First-principles data

Os2Al3 [I4/mmm, No. 139], free-standing 1.76 nm thick (110) film, 8-atomic-layer film with current flowing along [1-1-1] at 300 K by PBEsol + non-self-consistent spin-orbit coupling on rescaled r2SCAN geometries (remark: not checked against measurements) -> conductance per unit width in the ballistic limit (Fermi energy shifted by -0.2 eV) 8.11 G₀/nm, conductance per unit width in the ballistic limit (Fermi energy shifted by -0.1 eV) 6.90 G₀/nm, conductance per unit width in the ballistic limit (Fermi energy shifted by +0.1 eV) 5.54 G₀/nm, conductance per unit width in the ballistic limit (Fermi energy shifted by +0.2 eV) 4.11 G₀/nm
amorphous ZrSiO4, one Ne atom, at one cell's bottleneck, in a ring of 3 Zr, 2 Si and 5 O atoms, centred 1.99 Å from the nearest atom of the undisturbed glass, closest contact Ne to O 2.25 Å, at the transition state by r2SCAN+rVV10 (remark: a learned potential made the glass) -> highest harmonic vibrational wavenumber of the guest in the rigid glass 390 cm-1, 2nd highest harmonic frequency of the guest (host atoms fixed) 340 cm-1
non-crystalline Ga-Zn oxide of metal composition Ga:Zn = 2:1, O atom (bonded to 3 Ga and 1 Zn; 2.95 Å from the defect) at interstitial H (charge -1; as H on metal; nearest metals Ga at 1.5 Å, Zn at 2.4 Å, Ga at 2.5 Å, Ga at 2.9 Å and Ga at 3.3 Å) by r²SCAN (remark: not checked against measurements; a learned potential made the glass; usually not the lowest form at this charge; without the cell's charged background, about 0.2 eV higher per unit of positive charge; with the core hole its sign may differ) -> O 1s XPS binding energy shift (initial-state approximation) referenced to the mean of all O sites in the defect-free film 0.26 eV, initial-state O 1s core-level shift (CLS) from the same atom's binding energy in the pristine structure 0.04 eV
LaF3 (0001), reaction La(dmae)2* + F* → La vacancy + LaF(dmae)2(g) (dmae = 2-dimethylaminoethoxide) at a top La atom (originally bonded to 9 F), 1.33 nm² surface cell by RPBE//r2SCAN+rVV10 (remark: not checked against measurements; a state may be metastable; crowded by its periodic images) -> etch product desorption energy 2.09 eV
perovskite SrTiO3 with 1 Ca for Sr and 1 Zr for Ti in 8 formula units, one quasi-random cell, stress-free, space group P1, pseudocubic axes a ≤ b ≤ c, single domain at 0 K and fixed strain by LDA (remark: the same calculation in r2SCAN+rVV10 missed its lab check; the perovskite cell's tilts and polarity may come from its cation order; seems to include a switch that may be irreversible; the cell is polar, so this may be a frozen ferroelectric's response; omits the quantum motion that keeps real SrTiO3 non-polar) -> b-axis large-signal dielectric constant κ for a ±1 MV/cm field swing 183, electric-field-induced polarisation at 1 MV/cm along the stiffer of +b and −b 10.10 μC/cm², stored energy density at 1 MV/cm along the b axis for the stiffer field polarity 4.14 J/cm³, change in polarization on applying 1 MV/cm along the softer of the ±b directions 22.05 μC/cm², energy storage density at 1 MV/cm along b, in the softer direction 6.84 J/cm³
clean (001)-oriented C54 TiSi2 surface, Se atom (bonded to 2 H, and to Ti of the surface) of intact adsorbed H2Se, adsorbed at a surface density of 0.64 × 10¹⁴ per cm² by PBEsol ΔSCF on r2SCAN+rVV10 geometries (remark: not checked against measurements; the thin slab distorts; the surface is metastable, as it has a lower form; at best metastable, as a reacted form is lower) -> shift in Se 3d5/2 core ionisation energy (binding energy plus adsorbate-free surface work function) relative to selenium attached to 2 H in H2Se gas -2.17 eV
bare InP(110), etch step *PH + HF(g) → F (on 1 In) + *PH-H (HF splitting its H-F bond; once the site has reacted with 1 HF), 1.47 nm² cell by r2SCAN+rVV10 (remark: the saddle covers only a later part of the step; charges from the smooth valence density) -> sum of the Bader charges of the atoms from the gas phase at the TS -0.36 e
Sn–O bond cleavage in the tin silicate cluster model SnF3–OSi(OH)3 by aqueous H2O2 with the reagent's O–O bond left intact, explicit solvation by 3 further H2O, 1 mol dm⁻³ etchant, mechanism in which the metal first coordinates the new ligand by B3LYP-D4/C-PCM (remark: this method missed its lab check; the metal has fewer neighbors than in many solids, so may react far more easily than its film; the metal may hold too few waters; ωB97M-V's barriers on metals are below measured ones; forms with a further bridge, which can be much lower, were left out) -> free-energy increase ΔG at 25 °C between the two states identified by ωB97M-V as setting the barrier 71.8 kJ/mol
fluorinated monoclinic ZrO2 (001) slab, 7.5 bridging F per nm², 1.9 O per nm² replaced by 2 F each, 1.07 nm² surface cell by r2SCAN+rVV10 (remark: a rebuilt layer, which a real surface needn't reach) -> surface-modification-induced change in vacuum level relative to the electrostatic potential at the slab center 0.63 eV
*NH3 → *NH2 + *H on CH2CHCH2*-precovered Ir(111), 2.9 CH2CHCH2* nm⁻², surface cell area 1.03 nm² by harmonic transition-state theory on rev-vdW-DF2 (remark: this method missed its lab check on clean surfaces' barriers) -> log10(k1/s⁻¹), forward step, T = 200 °C 2.5, log10(k1/s⁻¹), forward step, T = 300 °C 4.3, log10(k1/s⁻¹), forward step, T = 400 °C 5.5, log10 kb (s⁻¹ per site, unit coverages) at 300 °C 4.6, log₁₀ of the reaction probability per gas-surface collision at 300 °C, without blocking by the layer -5.2
GeO2/Ge(001) stack, O atom (bonded to 2 Ge at 1.75 to 1.87 Å with an angle of 106°; 2.2 Å from the defect's centre; 2.0 Å into the amorphous GeO2 from the interface) at interstitial H (charge -1; 0.1 Å into the amorphous GeO2 from the interface) in a stack by r2SCAN ΔSCF on HSE06 geometries (remark: atoms' shifts narrowly missed their lab check; one small model of the interface; includes a wider rearrangement of the stack; atoms move off their sites) -> O 1s core-level shift relative to the same atom in the defect-free structure -1.04 eV
Co [P63/mmc, No. 194], step along [-12-10] on the (10-10) surface, (20-21) vicinal slab, no reconstruction, step height 1 layer, terrace width 7.9 Å, short first interlayer spacing on the terrace, second-lowest-energy step-edge termination (PBEsol), minimum coordination number 6 at Co by LDA on rescaled PBEsol geometries (remark: the same calculation in r2SCAN+rVV10 missed its lab check) -> formation energy per step-edge period 738 meV, step line energy 303.7 meV/Å
product complex of the gas-phase ligand exchange MoH2Cp2 + TiCl4 → MoHCp2Cl + TiHCl3, in the singlet electronic state by ωB97X-D3(BJ) -> entropy difference ΔS vs. free reactants (298 K, 1 bar) -168.8 J/(mol K), length of the additional Mo-Ti bond between the two reactants 3.39 Å, Mayer bond order of the additional Mo–Ti bond between the two reactants 0.19, length of the additional H-Ti bond between the two reactants 2.22 Å, Mayer bond order of the additional H–Ti bond between the two reactants 0.14, sum of Hirshfeld charges on the atoms of the first reactant 0.48 e
α-GaN, nearest-neighbor Mn_Ga–Ca_Ga pair, charge +1, spin 1, about Cs symmetry, nucleus: Ga with 4 N at 1.93 to 2.07 Å, 3.17 Å from the atom with the most spin by r2SCAN on HSE06 geometries (remark: the isotropic part lacks core polarization; in a test radical the isotropic part was over 25% off the all-electron value) -> ⁶⁹Ga isotropic hyperfine coupling 26.6 MHz, Ga-69 dipolar hyperfine constant A_dip (A∥ = A_iso + 2A_dip) 1.76 MHz
cleavage of the Zr–O bond by aqueous OH⁻ in the Zr(OH)3-OZr(OH)3 cluster model of ZrO2, hydrolytic pathway, 1 M etchant, 4 added explicit waters by PBE0-D3(BJ)/SMD//B3LYP-D4 (remark: this method missed its lab check; includes the metal's uptake of water; the metal may hold too few waters; forms with a further bridge, which can be much lower, were left out) -> relative Gibbs energy of the pre-reactive complex (25 °C, separated reactants as zero) -88.2 kJ/mol, transition-state Gibbs energy with respect to the separated reactants (Zr–O scission, 25 °C) -51.4 kJ/mol, Gibbs free energy change from the separated reactants to the product complex at 25 °C -75.5 kJ/mol
gas-phase ligand exchange PtH2(MeCp)(CH3) + AlH3 → PtH3(MeCp) + AlH2(CH3) by ωB97M-V//ωB97X-D3(BJ) (remark: not checked against measurements; part of the path wasn't followed, so the barrier may be higher) -> H(TS) − ΣH(isolated starting reactants) at 298 K for step 2 of 2 on the singlet path -17.9 kJ/mol